Simulation summary

* Zn3SSe2 (space group #156): PET-OMAD-S (machine-learned potential) energy of formation -0.71 eV/atom
* CsCuF6 (space group #148): PET-MAD-S 1.6 (machine-learned potential) energy of formation -1.66 eV/atom